Calculated properties

We ran HSE06 + transition-state theory with r2SCAN prefactors on V_O in amorphous In-Ga-Zn-O (In:Ga:Zn = 5:1:6 at. ratio) (simulation cell of 162 atoms, sample ID 5) (remark: a learned potential made the glass; not checked against measurements) and found that its log10 of the effective defect diffusivity in cm²/s at 100 °C, Fermi level at the conduction band minimum, including trapping at charge 0 is -15.5, its log10 of the effective defect diffusivity in cm²/s at 200 °C, Fermi level at the conduction band minimum, including trapping at charge 0 is -12.4, its log10 of the effective defect diffusivity in cm²/s at 300 °C, Fermi level at the conduction band minimum, including trapping at charge 0 is -10.5 and its log10 of the effective defect diffusivity in cm²/s at 400 °C, Fermi level at the conduction band minimum, including trapping at charge 0 is -9.1.
We ran r2SCAN + transition-state theory on V_O in amorphous Ga-Zn-O (Ga:Zn = 5:1 at. ratio) (simulation cell of 174 atoms, sample ID 6) (remark: a learned potential made the glass; not checked against measurements) and found that its log10 diffusion coefficient (cm²/s) of the defect with charge +2 at T = 100 °C is -25.2, its log10 diffusion coefficient (cm²/s) of the defect with charge +2 at T = 200 °C is -19.8, its log10 diffusion coefficient (cm²/s) of the defect with charge +2 at T = 300 °C is -16.3 and its log10 diffusion coefficient (cm²/s) of the defect with charge +2 at T = 400 °C is -13.9.
We ran HSE06 + transition-state theory with r2SCAN prefactors on H_i in a-In-Ga-Zn-O (In:Ga:Zn = 1:3:6) (simulation cell of 154 atoms, sample ID 7) (remark: a learned potential made the glass; the activation energy is too high, to judge by measurements) and found that its log10 of the effective defect diffusivity in cm²/s at 100 °C, Fermi level at the conduction band minimum, including trapping at charge -1 is -16.7, its log10 of the effective defect diffusivity in cm²/s at 200 °C, Fermi level at the conduction band minimum, including trapping at charge -1 is -13.4, its log10 of the effective defect diffusivity in cm²/s at 300 °C, Fermi level at the conduction band minimum, including trapping at charge -1 is -11.3 and its log10 of the effective defect diffusivity in cm²/s at 400 °C, Fermi level at the conduction band minimum, including trapping at charge -1 is -9.8.
When interstitial H in amorphous InGaZnO4 of low density (4.75 g/cm³) (168-atom sample no. 3) is calculated with r2SCAN + transition-state theory (remark: a learned potential made the glass; the activation energy is too high, to judge by measurements), the log10 of the effective defect diffusivity in cm²/s at 100 °C, Fermi level at the conduction band minimum, including trapping at charge -1 is -22.0, the log10 of the effective defect diffusivity in cm²/s at 200 °C, Fermi level at the conduction band minimum, including trapping at charge -1 is -17.7, the log10 of the effective defect diffusivity in cm²/s at 300 °C, Fermi level at the conduction band minimum, including trapping at charge -1 is -14.9 and the log10 of the effective defect diffusivity in cm²/s at 400 °C, Fermi level at the conduction band minimum, including trapping at charge -1 is -12.8.
We ran HISS + transition-state theory with r2SCAN prefactors on H interstitial in an amorphous In-Zn mixed oxide (In:Zn = 1:5 by moles of metal) (mean over samples) (remark: a learned potential made the glass; the activation energy is too high, to judge by measurements) and found that its log10 of the effective defect diffusivity in cm²/s at 100 °C, Fermi level at the conduction band minimum, including trapping at charge -1 is -17.8, its log10 of the effective defect diffusivity in cm²/s at 200 °C, Fermi level at the conduction band minimum, including trapping at charge -1 is -14.3, its log10 of the effective defect diffusivity in cm²/s at 300 °C, Fermi level at the conduction band minimum, including trapping at charge -1 is -12.1 and its log10 of the effective defect diffusivity in cm²/s at 400 °C, Fermi level at the conduction band minimum, including trapping at charge -1 is -10.5.
We ran HISS + transition-state theory with r2SCAN prefactors on H interstitial in amorphous Ga2O3 (simulation cell of 180 atoms, sample ID 1) (remark: a learned potential made the glass; the activation energy is too high, to judge by measurements) and found that its log10 of the effective defect diffusivity in cm²/s at 100 °C, Fermi level at the conduction band minimum, including trapping at charge -1 is -27.8, its log10 of the effective defect diffusivity in cm²/s at 200 °C, Fermi level at the conduction band minimum, including trapping at charge -1 is -22.1, its log10 of the effective defect diffusivity in cm²/s at 300 °C, Fermi level at the conduction band minimum, including trapping at charge -1 is -18.4 and its log10 of the effective defect diffusivity in cm²/s at 400 °C, Fermi level at the conduction band minimum, including trapping at charge -1 is -15.7.
We ran HISS + transition-state theory with r2SCAN prefactors on V_O in amorphous Ga-Zn-O (Ga:Zn = 2:1 at. ratio) (simulation cell of 168 atoms, sample ID 2) (remark: a learned potential made the glass; not checked against measurements) and found that its log10 of the effective defect diffusivity in cm²/s at 100 °C, Fermi level at the conduction band minimum, including trapping at charge 0 is -40.5, its log10 of the effective defect diffusivity in cm²/s at 200 °C, Fermi level at the conduction band minimum, including trapping at charge 0 is -31.8, its log10 of the effective defect diffusivity in cm²/s at 300 °C, Fermi level at the conduction band minimum, including trapping at charge 0 is -26.2 and its log10 of the effective defect diffusivity in cm²/s at 400 °C, Fermi level at the conduction band minimum, including trapping at charge 0 is -22.2.
When interstitial H in amorphous In-Ga-Zn oxide (In:Ga:Zn = 3:1:2) (168-atom sample no. 5) is calculated with HSE06 + transition-state theory with r2SCAN prefactors (remark: a learned potential made the glass; the activation energy is too high, to judge by measurements; the highest saddle's energy is only estimated), the log10 diffusion coefficient (cm²/s) of the defect with charge +1 at T = 100 °C is -16.9, the log10 diffusion coefficient (cm²/s) of the defect with charge +1 at T = 200 °C is -13.6, the log10 diffusion coefficient (cm²/s) of the defect with charge +1 at T = 300 °C is -11.5 and the log10 diffusion coefficient (cm²/s) of the defect with charge +1 at T = 400 °C is -10.0.